Simulation summary

[r²SCAN] Zn4InPbSi2As8 (Amm2), +2% uniaxial strain along [010]: electronic density of states near the Fermi level (within about 0.4 eV) = 0.305 states/eV per atom, ΔE vs. the undeformed cell = 1.963 meV atom⁻¹, longitudinal stress in uniaxial tension (+) or compression (−) = 1.601 GPa
[BEEF-vdW] Ti2TaMoC3 (No. 1) (remark: doubtful: it includes the strain energy of another functional's geometry): total energy minus that of the P-1 configuration in which 80% of pairs are unlike = -4.975 meV atom⁻¹
[r²SCAN] MoTi3S6Se2 (C2/m): enthalpy of formation = -1.2 eV atom⁻¹
[SevenNet-0 (machine-learned potential)] ordered Al0.5Ga0.5N (No. 166): enthalpy of formation = -0.7 eV atom⁻¹
[r²SCAN] LiSr2AgP2 (No. 38): conduction-band effective mass = 0.34 m₀
[r²SCAN] MgHg3Se2Te2 (No. 35), at the lattice parameters of MgCd3Se2Te2 (remark: doubtful): optical extinction coefficient at a wavelength of 589 nm = 1.078
[vdW-DF-cx] skippenite (Bi2Se2Te) (No. 166): mh* (harmonic average over directions) = 0.429 m₀
[HSE06+D3(BJ)] C10H5FN2 (No. 2), at a pressure of 1.5 GPa (remark: doubtful: the cell isn't fully relaxed; without LO-TO splitting): highest-frequency Γ mode without LO–TO splitting = 3266 cm-1
[MACE-MPA-0 (machine-learned potential)] V8Ta (No. 139): cell volume per atom = 14 Å^3/atom
[r²SCAN] Sc3CoAl3Ge2 (No. 189): bulk elastic modulus = 110 GPa
[MACE-MPA-0 (machine-learned potential)] LiGa3 (Pm-3m): enthalpy of formation = -0.2 eV atom⁻¹
[r2SCAN+D3(BJ)] PdV2S6 (C2/m): average distance from the S site to its 3 nearest neighbors = 2.358 Å
[GGA-PBEsol] MnZn2InN (No. 123) (remark: doubtful): magnetic moment per atom = 0.6 μ_B/atom
[GGA-PBEsol] MgLa2TaO6 (No. 148), -3% (11-20) biaxial strain: electronic density of states near the Fermi level (within about 0.2 eV) = 0.376 states/eV per atom, ΔE vs. the undeformed cell = 21.33 meV atom⁻¹, mean in-plane stress σ∥ (positive = tensile) = -9.529 GPa
[HSE06+BSE] In2Ti2O7 (No. 12): binding energy of the lowest zero-momentum exciton = 0.894 eV, energy of the first bright exciton = 3.991 eV, refractive index at 589 nm including excitonic effects = 2.118
[GGA-PBEsol] InScGe2O7 (No. 5): bulk elastic modulus = 144 GPa
[MACE-MPA-0+D3(BJ) (machine-learned potential)] Mg5HgS4Te2 (No. 156) (remark: without LO-TO splitting): highest-frequency Γ mode without LO–TO splitting = 371 cm-1
[r²SCAN] Hf2V3Fe (No. 166): reflectivity at 589 nm = 66.14 %, n(193 nm) = 1.344
[r²SCAN] Li2PbMnCl6 (P-1), spins parallel: calculated bandgap = 3.1 eV
[PET-OMAD-S (machine-learned potential)] Hf5Ru3 (No. 123): softest optical mode frequency at q = 0 (negative if unstable) = 49.07 cm-1
[revTPSS] MoRuFe2 (No. 123) (remark: not the ground state; doubtful): enthalpy of formation = 0.1 eV atom⁻¹
[r²SCAN] ordered Ta2In0.5Ga0.5 (No. 12): enthalpy of formation = 0.0 eV atom⁻¹
[HSE06] UPtCu4 (No. 216): cell volume per atom = 14 Å^3/atom
[GGA-PBEsol] ordered Ti0.5Zr0.5N (No. 12), at the lattice parameters of HfZrN2: electronic density of states near the Fermi level (within about 0.4 eV) = 0.430 states/eV per atom